Calculated properties

| crystal | case | method | remark | PE vs. resting slab + distant projectile [eV] |
|---|---|---|---|---|
| chlorine-terminated silicon (100) in the 2×1 reconstruction (one Cl at each end of every dimer) | one impact of a neutral 50 eV Xe atom, incident along the normal, on a line that passes 1.91 Å from Si 1.2 Å below the top and 0.14 Å from Si 2.5 Å below the top, slab at 0 K, at the moment of the greatest force on the projectile | r2SCAN meta-GGA | not checked against measurements; one trajectory, not a mean | 15.97 |
| pristine monoclinic HfO2(-111) | one impact of a neutral 50 eV Kr atom, incident along the normal, aimed at a point 0.1 Å from the highest Hf atom, on a line that passes 1.69 Å from O at the top and 0.10 Å from Hf 0.9 Å below the top, slab at 0 K, at the moment of the greatest force on the projectile | r2SCAN meta-GGA | not checked against measurements; one trajectory, not a mean | 35.70 |